Calculated properties

1. Ca$_{3}$Ag$_{4}$In$_{2}$ in C2/m, No. 12, +2.4% [100] uniaxial strain: OFR2 density of states within about 0.2 eV of the Fermi level 0.567 states/eV per atom
2. K$_{4}$IrS$_{4}$ in C2/m, No. 12: r2SCAN (remark: not the ground state) bulk modulus 22 GPa